{"compound": "Cu surface vacancy at the fcc Cu (100) surface", "system": "ideal truncation of the bulk crystal", "method": "DFT-r2SCAN", "remark": "not checked against measurements", "ν_HTST [THz]": 30, "modulus of the imaginary vibrational frequency at the saddle point [THz]": 1.5}
{"compound": "single aluminum atom adsorbed on the Al/Cu-terminated (20-1) facet of C2/m-structured CuAl", "system": "surface atoms shifted to the lowest-energy configuration found at the cut's own periodicity, cell setting with β = 125°", "method": "DFT-r2SCAN", "remark": "not checked against measurements; this form of the face wouldn't be stable in equilibrium", "hTST prefactor for jumps across [0-10] [THz]": 11, "magnitude of the imaginary mode frequency at the saddle point for the hop across [0-10] [THz]": 2.3}
{"compound": "single tantalum atom adsorbed on the Si/Ta-terminated (110) face of Ta2Si in the CuAl2 structure", "system": "bulk-terminated, minimum-surface-energy termination", "method": "DFT-r2SCAN", "remark": "not checked against measurements; its lowest form is Ta on Si's site plus Si adatom; this ideal face wouldn't be stable in equilibrium", "Vineyard frequency prefactor, hop along [001] [THz]": 40, "abs(ν‡), imaginary mode at the transition state, along [001] [THz]": 1.9}
{"compound": "titanium monovacancy on the mixed silicon–titanium termination of FeB-type TiSi(001)", "system": "bulk-terminated, minimum-surface-energy termination", "method": "DFT-r2SCAN", "remark": "not checked against measurements; may include the magnetism of the slab's underside; uses lower magnetic states in which it wasn't relaxed; this ideal face wouldn't be stable in equilibrium", "Vineyard frequency prefactor, hop along [010] [THz]": 39, "abs(ν‡), imaginary mode at the transition state, along [010] [THz]": 3.1}